Simulation summary

Task: estimate the DFT (r2SCAN) result for Li2Ti2O3 (R-3m).
Answer: binding energy of a hydrogen-like donor 102.8 meV, orbital radius of a hydrogen-like donor 3.5 Å, binding energy of a hydrogen-like acceptor 17.9 meV, orbital radius of a hydrogen-like acceptor 19.9 Å and static permittivity that screens a point charge 20.1